Computed values

FeCo [R3̄m] by PBE → magnetic moment per atom 2.26 Bohr magnetons per atom [lab value: FeCo (ordered CsCl type, Pm-3m): saturation moment per atom 2.5 μB (298 K, atomically ordered, approximate value)]
hexagonal ferrous selenide [P6₃/mmc] by PBE → magnetic moment per atom 1.15 Bohr magnetons per atom
cubic nickel monoxide by optB86b-vdW (remark: not the ground state; doubtful) → magnetic moment per atom 0.69 Bohr magnetons per atom
(101̄0)-oriented NiPd₅ surface [P3̄m1], 9.6 Å slab by PBE → magnetic moment per atom 0.41 Bohr magnetons per atom
Ni, (11-20) film, about 8 Å thick by PBE → magnetic moment per atom 0.68 Bohr magnetons per atom
1T-chromium ditelluride [P3̄m1], free-standing 2D crystal, layer count 1 by LDA → magnetic moment per atom 0.79 Bohr magnetons per atom
CdCl2-type cobalt dichloride, free-standing 2D crystal, 4-layer slab by rev-vdW-DF2 → magnetic moment per atom 1.00 Bohr magnetons per atom
GaNiS₂Br₂ [Pmm2], free-standing 2D crystal, 2-layer slab by LDA → magnetic moment per atom 0.00 Bohr magnetons per atom
CdI2-type ferrous bromide, free-standing 2D crystal, 4-layer slab by PBE → magnetic moment per atom 1.33 Bohr magnetons per atom
(110)-oriented Al₂NiMn surface [P4/mmm], 3.9 Å slab by PBE → magnetic moment per atom 0.61 Bohr magnetons per atom
CrF2 [P21/c] by PBEsol+U → magnetic moment per atom 1.33 Bohr magnetons per atom
BeCo [Pm-3m] by WC → magnetic moment per atom 0.17 Bohr magnetons per atom
(0001)-oriented Sn₂Cr surface [P6₂22], 7.4 Å slab by PBEsol → magnetic moment per atom 1.07 Bohr magnetons per atom
InVB₂O₆ [R3̄] by PBE → magnetic moment per atom 0.20 Bohr magnetons per atom
MnCoCTe [Pmn2₁] by r2SCAN → magnetic moment per atom 0.63 Bohr magnetons per atom
(112̄0)-oriented NiCeAs surface [P6₃/mmc], 4.0 Å slab by PBEsol → magnetic moment per atom 0.33 Bohr magnetons per atom
FeCoNi2 [Cm] by WC → magnetic moment per atom 1.30 Bohr magnetons per atom
elemental iron, (110) slab, thickness of about 10 Å, with substitution of the outermost Fe by Ru by PBEsol → magnetic moment per atom 1.49 Bohr magnetons per atom
Mn2BiAs [P-6m2] by WC → magnetic moment per atom 1.52 Bohr magnetons per atom
SbVTe₄, free-standing 2D crystal by HSE06 → magnetic moment per atom 0.23 Bohr magnetons per atom
(001)-oriented Au₂Ti surface [I4/mmm], 16.9 Å slab by PBEsol → magnetic moment per atom 0.14 Bohr magnetons per atom
Co₃Mn₃AsP₂ [P6̄2m] by PBE → magnetic moment per atom 1.03 Bohr magnetons per atom
Pd₂Rh, (0001) slab, ~14 Å thick ({111} of the parent cubic lattice), outermost Pd replaced by Pt by PBE → magnetic moment per atom 0.10 Bohr magnetons per atom
Co3Se4 [C2/m] by LDA → magnetic moment per atom 0.06 Bohr magnetons per atom
CuCo [P6̄m2] by LDA → magnetic moment per atom 0.73 Bohr magnetons per atom
VMnO₃ [R3c] by LDA → magnetic moment per atom 1.20 Bohr magnetons per atom
MnPBr [Pca21], (100) surface, 5.8 Å film by LDA (remark: not the ground state) → magnetic moment per atom 0.90 Bohr magnetons per atom
(111)-oriented Ru₃Cu surface [Pm3̄m], 8.6 Å slab by PBEsol → magnetic moment per atom 0.27 Bohr magnetons per atom
Bi₂MnSe₂Te₂ [R3m], free-standing 2D crystal, layer count 1 by PBE+D3(BJ) → magnetic moment per atom 0.71 Bohr magnetons per atom
CuNiCo [Imm2] by PBE → magnetic moment per atom 0.76 Bohr magnetons per atom
(101)-oriented Ni₂Pd surface [I4/mmm], 12.9 Å slab by PBE → magnetic moment per atom 0.58 Bohr magnetons per atom
CuAgCo₂ [P1] by PBEsol → magnetic moment per atom 0.81 Bohr magnetons per atom